Computed values

| Compound | Case | Functional | Remark | Surface-modification-induced change in vacuum level relative to the electrostatic potential at the slab center [eV] |
|---|---|---|---|---|
| initially unpassivated silicon (111), 2×2 adatom model with rest atoms, after adsorbing 15.6 chlorine atoms per nm² | 1.53 nm² cell | rev-vdW-DF2//r²SCAN+rVV10 | a rebuilt layer, which a real surface needn't reach; r2SCAN+rVV10 missed its lab check on level shifts | 1.02 |